Simulation summary

Task: estimate the PBEsol result for the (110) surface of FeCo2Pt (P4mm) (3.7 Å film).
Answer: magnetic moment 1.77 μB/atom